[HSE06 on r2SCAN geometries] amorphous Ga-Zn oxide (Ga:Zn = 1:1), Ga atom (bonded to 4 O; 2.96 Å from the defect) at an O vacancy (charge +2; the missing O was bonded to 4 Zn; nearest metals Zn at 1.8 Å, Zn at 2.1 Å, Zn at 2.4 Å, Zn at 2.5 Å and Ga at 3.0 Å) (remark: such values missed their lab check; a learned potential made the glass): quadrupole coupling C_Q of ⁷¹Ga = 18.3 MHz
[DFT (r2SCAN)] non-crystalline In-Ga oxide of metal composition In:Ga = 1:5, Ga atom (bonded to 5 O; to 4 O without the defect; 2.46 Å from the defect) at interstitial H (charge -1; as H on metal; nearest metals In at 1.8 Å, Ga at 2.5 Å, Ga at 2.7 Å, Ga at 2.9 Å and Ga at 3.0 Å) (remark: such values missed their lab check; a learned potential made the glass; usually not the lowest form at this charge): quadrupole coupling C_Q of ⁷¹Ga = -20.9 MHz, field-gradient asymmetry η = 0.20